Computed values

1. WSSe in R3m, sheet, 1 layer: LAK (remark: doubtful) electron effective mass 0.35 m₀
2. Al4SbP3 in P-43m: PBEsol electron effective mass 0.23 m₀
3. PbSi2N4 in Pm: GFN1-xTB (tight binding) electron effective mass 1.01 m₀
4. brucite MgH2O2 in P-3m1, sheet, 1 layer: PBEsol+D3 electron effective mass 0.60 m₀
5. MoSSe in Cm, atomically thin sheet, 1 layer: rev-vdW-DF2 electron effective mass 0.57 m₀
6. NaScZn4N4 in P2/m: r²SCAN+D3(BJ) electron effective mass 0.18 m₀
7. ordered GaTe₀.₅Se₀.₅ in R3m, atomically thin sheet, 2 layers: LDA electron effective mass 0.13 m₀
8. Ge₂Bi₂Te₅ in Cm: r2SCAN electron effective mass 0.16 m₀
9. ScLa₂AlO₆ in R3̄: LDA (remark: doubtful) electron effective mass 2.34 m₀
10. GeSiN2O in Cc: PBE electron effective mass 0.43 m₀
11. Si3GeSn2 in I-4m2: GLLB-SC electron effective mass 0.11 m₀
12. Tl₃AsSeS₂ in Cm: PBEsol electron effective mass 0.25 m₀
13. InB₂AlP₄ in Amm2: PBEsol electron effective mass 0.51 m₀
14. Mo3S4SeTe in Cm, sheet, 2 layers: PBE+D3(BJ) (remark: doubtful) electron effective mass 0.66 m₀
15. AlSe (aluminum monoselenide) in C2/m, atomically thin sheet, 5 layers: rev-vdW-DF2 electron effective mass 0.46 m₀
16. ordered In₀.₃₇₅Ga₀.₆₂₅Se in Cm: PBE+D3 electron effective mass 0.09 m₀
17. Ge4TeSe3 in R3m: PBE electron effective mass 0.32 m₀
18. SnHfO3 in R-3: r²SCAN+rVV10 electron effective mass 0.98 m₀
19. CdHgZn₂Se₂Te₂ in Pmm2: PBE (remark: doubtful: the gap is so narrow that the bands may be inverted) electron effective mass 0.04 m₀
20. CsRbH₄P₂O₈ in Pm: r2SCAN electron effective mass 0.50 m₀
21. CdInGaSe4 in I-4: PBE electron effective mass 0.12 m₀
22. Sc₂SiGeO₇ in Cm: PBE electron effective mass 2.38 m₀
23. Y₂ScInN₄ in I4̄m2: LDA electron effective mass 0.30 m₀
24. Mg₂GeSiN₄ in P2₁: r²SCAN+D3(BJ)-ATM electron effective mass 0.32 m₀
25. Al₅GaN₄AsP in P3: LDA electron effective mass 0.21 m₀
26. BaCaF₂Cl₂ in Imma: PBE+D4 electron effective mass 0.45 m₀
27. Mg4Zn2CdO7 in C2/m: r2SCAN electron effective mass 0.29 m₀
28. Ga₁₂TeS₅Se₆ in P31m: PBE+D3(BJ) electron effective mass 0.15 m₀
29. Zn3Cd2HgS6 in P1: GLLB-SC electron effective mass 0.17 m₀
30. InGaSeTe in Cm, atomically thin sheet, 2 layers: optB88-vdW electron effective mass 0.16 m₀
31. PtS2 in P-3m1, sheet, 2 layers: LDA (VWN) electron effective mass 0.35 m₀
32. GaAl₂AsSb₂ in Imm2: PBEsol (remark: doubtful) electron effective mass 0.15 m₀